DFT results

| crystal | space group | method | remark | result |
|---|---|---|---|---|
| aluminum monoselenide | P6_3/mmc | r2SCAN+rVV10 | - | shear modulus 18.5 GPa; Young's modulus 46.2 GPa; Poisson ratio 0.25; density 3.51 g/cm³; hydrostatic bulk modulus 25.9 GPa; universal anisotropy index 3.7 |
| V6Cr5Al | Immm | r2SCAN | - | net moment 0.09 μB per atom |
| Zr6CuSb2 | P-62m | r2SCAN | - | states at Fermi level with spin-orbit coupling 0.77 per eV per atom |
| Mg3CoAl3Si2 | P-62m | r2SCAN | metallic, and in good metals electrons carry most of the heat | bulk over shear modulus 2.23; longitudinal sound speed 6.62 km/s; transverse sound speed 3.51 km/s; mean sound speed 3.92 km/s; Debye temperature 461 K; minimum lattice thermal conductivity 1.2 W/(m K) |